Crystal & Symmetry & Case & Theory & Remark & Result \\
\hline
PdAuIn4 & P4/mmm & - & LDA & doubtful: it includes the strain energy of another functional's geometry & ΔH$_{f}$ -0.4 eV/atom \\
orthorhombic BaIrAl$_{2}$In$_{2}$ & Pmc2$_{1}$, No. 26 & - & HSE & - & ΔH$_{f}$ -0.5 eV/atom \\
tetragonal Sc$_{2}$FeAu & P4/mmm, No. 123 & - & LDA & - & DOS within ~0.4 eV of E$_{F}$ 0.670 states/eV per atom \\
MoFe2Pt3 & P4/mmm & - & OFR2 & - & net magnetization 1.1 Bohr magnetons per atom \\
monoclinic Zr$_{2}$NiS$_{4}$ & Cm, No. 8 & (010) surface plane, film 7.3 angstroms in thickness & HSE & - & calculated lowest direct bandgap 1.393 eV \\
monoclinic Ag$_{2}$GeTe$_{3}$ & Cm, No. 8 & - & vdW-DF2 & - & DOS within ~0.4 eV of E$_{F}$ 0.309 states/eV per atom \\
NdCo2P2 (100) & I4/mmm & 7.6 Å thick film & GGA-PBEsol & - & mean nearest-neighbour distance 2.290 Å; slab thickness between the outermost nuclei 5.945 Å; minimum distance between any two atoms 2.124 Å \\
hexagonal VAl$_{5}$ & P6$_{3}$22, No. 182 & - & GGA-PBEsol & - & calculated band gap E$_{g}$ 0.0 eV \\
monoclinic ordered IrSbSe$_{0.5}$S$_{0.5}$ & P2$_{1}$, No. 4 & - & LDA & doubtful: it includes the strain energy of another functional's geometry & mixing enthalpy with respect to P213 IrSbSe and P213 IrSbS 11.51 meV/atom \\
monoclinic Ga$_{3}$NAsSb & Cm, No. 8 & (010) surface plane, film 5.7 angstroms in thickness & MGGAC & - & calculated band gap E$_{g}$ 1.0 eV \\
monoclinic ordered LiBiSe$_{0.5}$S$_{0.5}$ & Pm, No. 6 & - & BLYP & - & calculated band gap E$_{g}$ 0.0 eV \\
FePt$_{2}$Au & - & slab model of the (11$\bar{2}$0) surface, roughly 8 Å in thickness, outermost Au sites occupied by Cu & LDA & - & workfunction 4.9 eV \\
cubic Cs$_{2}$LiAlH$_{6}$ & Fm$\bar{3}$m, No. 225 & - & SevenNet-0+D3(BJ) (machine-learned potential) & - & V/N 15 Å³/atom \\
monoclinic In$_{4}$Al$_{3}$As$_{2}$Sb$_{5}$ & Cm, No. 8 & Mg$_{In}$ defect (site 3 of 4), 1 out of 12 & rMS-RPBEl & doubtful: it includes the strain energy of another functional's geometry & energy of substitution 0.1 eV \\
hexagonal Zr$_{2}$In & P6$_{3}$/mmc, No. 194 & (10$\bar{1}$0) surface plane, film 8.7 angstroms in thickness & PET-OMAD-S (machine-learned potential) & - & surface energy 1.8 J m-2 \\
Ti3MoWRh & I4/mmm & - & GGA-PBEsol & - & DOS within ~0.4 eV of E$_{F}$ 0.974 states/eV per atom; mixing enthalpy with respect to P4/mmm Ti$_{3}$Mo$_{2}$Rh and P4/mmm Ti$_{3}$W$_{2}$Rh 2.879 meV/atom \\